DFT results

compound  case  method  remark  core-level O 1s binding-energy shift (relative to its element's mean in the defect-free film) [eV]
non-crystalline InGaZnO4 formed by cooling at 270 kelvin per picosecond  O atom (neighbours Ga at 1.87 Å (which has 4 O), In at 2.12 Å (4 O), In at 2.16 Å (5 O); 2.61 Å from the defect) at an O vacancy holding one H (charge +1; as H on metal; the missing O was bonded to 2 In, 1 Ga and 1 Zn; nearest metals Ga at 1.8 Å, In at 2.2 Å, In at 2.3 Å, Zn at 2.4 Å and In at 3.6 Å)  r2SCAN ΔSCF  not checked against measurements; a learned potential made the glass; without the cell's charged background, about 0.2 eV higher per unit of positive charge  0.58